Simulation summary

We ran LAK on r2SCAN geometries on an O atom (bonded to 2 Ga and 1 Zn at 1.81 to 2.12 Å) in amorphous InGaZnO4 of low density (5.24 g/cm³) (defect-free, quenched sample 6) (remark: such values missed their lab check; a learned potential made the glass) and found that its quadrupole coupling C_Q of ¹⁷O is 5.11 MHz.
When an O atom (bonded to 3 In; 3.12 Å from the defect) at interstitial H (charge -1; as H on metal; nearest metals Zn at 1.7 Å, Zn at 1.8 Å, In at 2.1 Å, In at 3.1 Å and In at 3.3 Å) in amorphous In-Ga-Zn oxide (In:Ga:Zn = 2:1:1) is calculated with HSE06 on r2SCAN geometries (remark: such values missed their lab check; a learned potential made the glass; usually not the lowest form at this charge), the quadrupole coupling C_Q of ¹⁷O is 3.85 MHz.
When an O atom (bonded to 1 In and 2 Ga at 1.85 to 2.03 Å) in amorphous 1:4:1 indium-gallium-zinc oxide (defect-free, quenched sample 1) is calculated with HSE06 on r2SCAN geometries (remark: such values missed their lab check; a learned potential made the glass), the quadrupole coupling C_Q of ¹⁷O is 5.55 MHz.
We ran HSE06 on r2SCAN geometries on an O atom (bonded to 3 In; 3.66 Å from the defect) at an O vacancy holding one H (charge -1; as H on metal; the missing O was bonded to 1 In, 1 Ga and 1 Zn; nearest metals Zn at 1.8 Å, In at 1.8 Å, In at 2.8 Å, In at 2.9 Å and Ga at 3.1 Å) in amorphous 4:2:3 indium-gallium-zinc oxide (remark: such values missed their lab check; a learned potential made the glass; metals trap two of the electrons, and in HSE06 such forms are almost never as stable as charge +1; the sign means little, as η is near 1) and found that its quadrupole coupling C_Q of ¹⁷O is -4.28 MHz.